Sn4C2TeSe (P-6m2) / GGA-PBEsol / volume: 20 Å³ per atom
MgS (P3m1) / r²SCAN / electron band mass: 0.28 m_e
AgPbOBr (P4/nmm), at a pressure of 1 GPa / r2SCAN+rVV10 / volume change: -4.688 %
Nb2Zr2Se7Te (Pm) / r2SCAN+D3(BJ) / density of states within about 0.4 eV of the Fermi energy: 0.461 states/eV per atom
VSnNbS6 (Cm) / rev-vdW-DF2 / volume: 20 Å³ per atom
CaCuAsF (P4/nmm), at the lattice parameters of SrCuAsF / HSE / density of states within about 0.2 eV of the Fermi energy: 0.328 states/eV per atom
CrTiNbN3 (P3m1), +2.25% equibiaxial strain in (10-10) / r²SCAN / density of states within about 0.2 eV of the Fermi energy: 0.348 states/eV per atom / spin polarization around the Fermi energy: -12.93 % / largest single-site spin moment (m_max): 2.647 Bohr magnetons
ordered Hf0.2Zr0.8N (I4/mmm), +1.5% equibiaxial strain in (110) / r²SCAN / density of states within about 0.2 eV of the Fermi energy: 0.323 states/eV per atom / strain energy: 9.693 meV per atom / mean in-plane normal stress in the tension-positive convention: 8.636 GPa
MgSc2SiSe6 (R-3) / SevenNet-l3i5 (machine-learned potential) / volume: 23 Å³ per atom
CoPt4 (I4/mmm), +0.8% biaxial strain in the (001) plane / GGA-PBEsol / lattice parameter a: 2.743 angstrom / c: 18.98 angstrom / density ρ: 19.53 g/cm3 / mean nearest-neighbor separation: 2.656 angstrom / smallest first-neighbour distance of cobalt: 2.599 angstrom / maximum first-shell Co–neighbour separation r_max: 2.743 angstrom
Pb3Sn3S4Se2 (P3m1), ε_[11-20] = -1%, uniaxial / MACE-MPA-0 (machine-learned potential) / strain energy: 0.356 meV per atom / uniaxial stress (tension positive): -0.413 GPa
HfTiAg3 (P4mm) / SCAN+rVV10 (remark: doubtful: it includes the strain energy of another functional's geometry) / ΔEf: -0.1 eV/atom